Calculated properties

crystal & method & remark & log10 of the doping limit per cubic centimeter \\
\hline
zinc-doped GaP with a dopant concentration of 10^17.1 cm⁻³, annealed at 500 °C after growth at 700 °C, an anion share of 0.55 and a hydrogen partial pressure of 10^−2 bar & our DFT code (r2SCAN) & in holes, at the solubility limit & 19.86 \\
WSe₂:Ta (30% WS₂, [Ta] = 10^19.7 cm⁻³, growth temperature 950 °C, anion share 0.7) & VASP (PBEsol with hybrid band edges) & in holes, at the solubility limit & 20.62 \\
aluminum-doped silicon with a dopant concentration of 10^19.9 cm⁻³, grown at 1200 °C under a hydrogen partial pressure of 10^−3.5 bar and subsequently annealed at 400 °C & our DFT code (r2SCAN) & in holes, at the solubility limit & 19.92 \\
BP, doped with 10^18.54 cm⁻³ Si, grown at 1100 °C with anion share 1 and 10^−1 bar of hydrogen, annealed at 700 °C & our DFT code (r2SCAN) & in holes, at the solubility limit & 0.1630 \\
WS₂ doped to 10^20.27 cm⁻³ with niobium and grown at 900 °C with the anion chemical potential a fraction 0.4 of the way from the anion-poor to the anion-rich limit & HSE06 defect energies with mass action & in holes, at the solubility limit & 19.75 \\
GaSb–GaAs alloy (45% GaAs) doped with Zn to 10^17.8 cm⁻³, grown at 700 °C, anion share 0.5 and a hydrogen partial pressure of 10^−1 bar, with a post-growth anneal at 450 °C & our DFT code (r2SCAN) & in holes, at the solubility limit & 20.66 \\
BAs doped to 10^19.6 cm⁻³ with beryllium and grown at 900 °C with the anion chemical potential a fraction 0.5 of the way from the anion-poor to the anion-rich limit & our DFT code (r2SCAN) & in holes, at the solubility limit & 19.52 \\
SnSe doped to 10^18.1 cm⁻³ with sodium and grown at 300 °C with the anion chemical potential a fraction 1 of the way from the anion-poor to the anion-rich limit & HSE (33% exact exchange) defect energies in mass action & in holes, at the solubility limit & 18.76 \\
GaAs doped to 10^16 cm⁻³ with cadmium and grown at 1000 °C with the anion chemical potential a fraction 0.45 of the way from the anion-poor to the anion-rich limit & our DFT code (r2SCAN) & in holes, at the solubility limit & 19.98 \\
ZnSe with 7% ZnS, doped with 10^16.89 cm⁻³ N, grown at 1000 °C with anion share 0.31 & VASP (PBEsol) & in holes, at the solubility limit & 17.72 \\
beryllium-doped GaAs with a dopant concentration of 10^20 cm⁻³, annealed at 400 °C after growth at 900 °C, an anion share of 1 and a hydrogen partial pressure of 10^−1 bar & VASP (PBEsol) & in holes, at the solubility limit & 20.65 \\
zinc-doped GaSb with a dopant concentration of 10^19.35 cm⁻³, annealed at 450 °C after growth at 690 °C, an anion share of 0.72 and a hydrogen partial pressure of 10^−2 bar & VASP (PBEsol) & in holes, at the solubility limit & 20.74 \\